r2SCAN-D4//ωB97X-D3(BJ) predicts that the gas-phase dissociative electron attachment e⁻ + SnH3(SMe) → SnH3 + SMe⁻ (remark: not checked against measurements) has a thermochemical threshold energy at 0 K of 1.06 eV.

ωB97M-V without VV10//ωB97X-D3(BJ) gives gaseous SiH3(iBu) (name: isobutylsilane) (remark: not checked against measurements) a mean static electronic polarizability of 11.9 Å³.

PBEsol ΔSCF on r2SCAN+rVV10 geometries predicts that a C atom (in C4H10Al; bonded to 3 H and C; 1.5 Å above the adsorbate-free surface's top heavy atom) of the adsorbed product of the step O-H* + AlEt3 → O-AlEt2* + C2H6 on (101) face of alpha-cristobalite SiO2 carrying 4.9 hydroxyls per square nanometre as single silanols (coverage 0.61 × 10¹⁴ cm⁻²) (remark: not checked against measurements; the product may have lower forms) has a core-level C 1s binding-energy shift (relative to C bonded to 3 H and C in gaseous AlEt3) of -0.91 eV.

DFT-HSE06 predicts that LiRhAl2 intermetallic (Fm-3m) (remark: not checked against measurements) has a product ρλ of resistivity and mean free path (constant mean free path) of 8.34 ×10⁻¹⁶ Ω m².

DFT-r2SCAN gives Ag on the N site in ditantalum nitride (Ta2N) (P-31m) (most stable of the symmetry-inequivalent sites) a Bader charge of Ag of -1.43 e, a magnetic moment of Ag of 0.0 μB, a relaxation volume of 21.5 Å³, a shortest Ag-Ta distance of 2.50 Å and a shortest Ag-N distance of 3.15 Å.

HISS predicts that one added water molecule (whole or as two hydroxyls) in amorphous Ga-Zn oxide (Ga:Zn = 5:1) (at a site beside a void where it rests at charge 0 as two hydroxyls, with O bonded to Ga at 1.93 Å, Ga at 2.11 Å, Ga at 2.11 Å, and O bonded to Ga at 1.93 Å, Ga at 1.97 Å, Fermi level at the conduction band minimum, against water vapour) (remark: a learned potential made the glass; not checked against measurements, and a related check on crystals missed; without dispersion; one site in one model) has a formation energy (charge 0) of -0.51 eV.

r2SCAN+rVV10//rev-vdW-DF2 gives the reaction TiSi(s) + SiH4(g) → TiSi2(s) + 2 H2(g) (remark: not checked against measurements) an electronic reaction energy of -0.20 eV, a reaction free energy with each gas at 1 bar (200 °C) of -0.74 eV, a reaction free energy with each gas at 1 bar (300 °C) of -0.84 eV and a reaction free energy with each gas at 1 bar (400 °C) of -0.94 eV.

RPBE//rev-vdW-DF2 gives CHCHCHC_ad → CHCHC_ad + CH_ad on NiSi(010) (Ni/Si-term., b < a < c) (remark: not checked against measurements; the surface itself rearranges) a reaction energy (each species adsorbed separately) of 0.14 eV.